| crystal | case | method | remark | core-level Zn 2p3/2 binding-energy shift (relative to Zn bonded to 2 C in gaseous ZnMe2) [eV] |
|---|---|---|---|---|
| gaseous zinc dichloride (ZnCl2) | Zn atom (bonded to 2 Cl), isolated-molecule calculation | all-electron r2SCAN ΔSCF on r2SCAN+rVV10 geometries | its lab check passed, but lacked some of these elements | 2.12 |